DFT results

Within r²SCAN with spin-orbit coupling, the Cs-Pb compound Cs4Pb5 (I4, no. 79) is found to have a VB-edge spin splitting Δv from r2SCAN of 342 meV, a CBM spin splitting (r2SCAN) of 41 meV, a r²SCAN conduction-band-edge Rashba constant of 0.50 eV Å, a single-axis share of the spin texture at the conduction band minimum in r²SCAN of 80 % and an overall single-axis fraction of the CBM spin texture (r2SCAN) of 46 %. Within r²SCAN with spin-orbit coupling, Sr2SiO3(CO3) (P21) is found to have a VB-edge spin splitting Δv from r2SCAN of 1 meV, a CBM spin splitting (r2SCAN) of 0.000 meV, a r²SCAN conduction-band-edge Rashba constant of 0.00 eV Å and a ΔE_valley (VBM, r2SCAN) of 0.000 meV. Within r²SCAN with spin-orbit coupling, KNbO2 (R-3m) is found to have a VB-edge spin splitting Δv from r2SCAN of 0.000 meV, a Rashba spin-orbit coupling strength at the top of the valence band in r2SCAN of 0.00 eV Å, a CBM spin splitting (r2SCAN) of 0.000 meV, a r²SCAN conduction-band-edge Rashba constant of 0.00 eV Å and a ΔE_valley (VBM, r2SCAN) of 0.000 meV. Within r²SCAN with spin-orbit coupling, vacancy-ordered double perovskite Cs2PdI6 is found to have a VB-edge spin splitting Δv from r2SCAN of 0.000 meV, a Rashba spin-orbit coupling strength at the top of the valence band in r2SCAN of 0.00 eV Å, a CBM spin splitting (r2SCAN) of 0.000 meV, a r²SCAN conduction-band-edge Rashba constant of 0.00 eV Å and a ΔE_valley (VBM, r2SCAN) of 0.000 meV. Within r²SCAN with spin-orbit coupling, CsBaTa2S6 (C2) is found to have a VB-edge spin splitting Δv from r2SCAN of 5 meV, a CBM spin splitting (r2SCAN) of 3 meV, a r²SCAN conduction-band-edge Rashba constant of 0.16 eV Å, a single-axis share of the spin texture at the conduction band minimum in r²SCAN of 59 % and an overall single-axis fraction of the CBM spin texture (r2SCAN) of 59 %. Tl3SbS3 (R3m, no. 160) was studied in r²SCAN with spin-orbit coupling, where its VB-edge spin splitting Δv from r2SCAN equals 0.000 meV, its Rashba spin-orbit coupling strength at the top of the valence band in r2SCAN equals 0.02 eV Å, its CBM spin splitting (r2SCAN) equals 514 meV and its ΔE_valley (VBM, r2SCAN) equals 0.000 meV. Within r²SCAN with spin-orbit coupling, K2PH2 (Imm2, no. 44) is found to have a VB-edge spin splitting Δv from r2SCAN of 0.000 meV, a Rashba spin-orbit coupling strength at the top of the valence band in r2SCAN of 0.01 eV Å, a CBM spin splitting (r2SCAN) of 0.000 meV, a r²SCAN conduction-band-edge Rashba constant of 0.01 eV Å and a ΔE_valley (VBM, r2SCAN) of 0.000 meV. Within r²SCAN with spin-orbit coupling, LuAgSe2 (P-421m) is found to have a VB-edge spin splitting Δv from r2SCAN of 1 meV, a Rashba spin-orbit coupling strength at the top of the valence band in r2SCAN of 0.10 eV Å, a r2SCAN share of the spin texture along one axis near the VBM of 50 %, an overall proportion of VBM spin polarization along one axis from r2SCAN of 50 % and a CBM spin splitting (r2SCAN) of 0.000 meV.